{"compound": "InP(110) (clean surface)", "system": "F atom (in F5W; bonded to W; F-W 1.88 Å) of the adsorbed product of the step WF6 → WF5* + F*, coverage 0.68 per nm²", "method": "r2SCAN+rVV10", "remark": "the product may have lower forms", "Δz above the uppermost heavy atom of the adsorbate-free surface [Å]": 3.0}
{"compound": "clean β-Ga2O3(010) surface", "system": "F atom (in F4Mo; bonded to Mo; F-Mo 1.83 Å) of reacted MoF6 (split into F4Mo (on Ga and O) and 2 × F (on Ga)), coverage 0.73 per nm²", "method": "r2SCAN+rVV10", "remark": "the surface is metastable, as it has a lower form; other products may be lower", "Δz above the uppermost heavy atom of the adsorbate-free surface [Å]": 3.2}
{"compound": "bare α-Al2O3(0001)", "system": "N atom (bonded to 2 C and Ta, and to Al of the surface; N-C 1.48 to 1.49 Å, N-Ta 2.44 Å, N-surface Al 1.94 Å) of intact adsorbed Ta(NMe2)5, coverage 0.73 per nm²", "method": "r2SCAN+rVV10", "remark": "partly dissociated, with a bond stretched by over 18%; at best metastable, as a reacted form is lower", "Δz above the uppermost heavy atom of the adsorbate-free surface [Å]": 2.3}
{"compound": "bare β-Si3N4(0001)", "system": "N atom (bonded to 2 C and Si, and to Si of the surface; N-C 1.51 to 1.52 Å, N-Si 1.93 Å, N-surface Si 1.86 Å) of intact adsorbed SiH2(NEt2)2, coverage 0.67 per nm²", "method": "r2SCAN+rVV10", "remark": "the surface is metastable, as it has a lower form; partly dissociated, with a bond stretched by over 18%; at best metastable, as a reacted form is lower", "Δz above the uppermost heavy atom of the adsorbate-free surface [Å]": 1.4}